crystal & space group & case & theory & remark & result \\
\hline
4H-SiC & P63mc & Ag on Si's site, 4H polytype, charge -2, spin 1/2, on the hexagonal site of Si, about C1 symmetry, nucleus: Si with 4 C at 1.81 to 1.90 Å, 1.81 Å from the atom with the most spin, mean of 2 alike & PBEsol on HSE06 geometries & the isotropic part lacks core polarization & ²⁹Si Fermi contact term 11.1 MHz; A$_{dip}$(²⁹Si) (A∥ = A$_{iso}$ + 2A_dip) 0.15 MHz \\
bare monoclinic HfO2(001) & - & surface Hf atom (bonded to 5 O, and to 2 Cl of the adsorbate; 0.8 Å below the adsorbate-free surface's top heavy atom) beside intact adsorbed TaCl5, coverage 0.95 per nm² & PBEsol ΔSCF on r2SCAN+rVV10 geometries & its lab check passed, but had no case like this; the surface is metastable, as it has a lower form; its calibration, in a metal, may not carry over; at best metastable, as a reacted form is lower; less sure for a transition metal in a compound & Hf 4f7/2 core-level binding energy (CLBE, from the surface's pre-adsorption vacuum level, aligned to one measured peak) 21.94 eV \\
the reaction CH3OH* + O* → CH3O* + OH* on Mo(110) precovered with 10.7 O per nm² & - & 1.12 nm² cell & rev-vdW-DF2 & this method missed its lab check on clean surfaces' barriers; the layer rearranges into a lower form than its reference; the layer has a lower arrangement that the search missed; the layer rearranges into a higher form than its reference, and a lower one may exist & reverse E$_a$ relative to isolated adsorbed products 1.39 eV \\
a-Y$_2$Si$_2$O$_7$ & - & reaction Si-O + HF → Si-F + H-O of one molecule with one Si-O bond, single Si–O bond (1.58 Å) selected for a low-lying transition state, with the Si under attack coordinated by 4 O and the leaving O coordinated by 1 Si + 2 Y, angles to the bond 99° and 158°, product state & r2SCAN+rVV10 & a learned potential made the glass; other bonds change too; the molecule splits at another bond first; the attacked bond doesn't fully break & net atomic charge on the attacked Si (Bader) 3.22 e; q$_{Bader}$(leaving O) -1.50 e; Bader charge of the fluorine from the molecule -0.86 e; Bader charge on the transferred H atom 0.67 e \\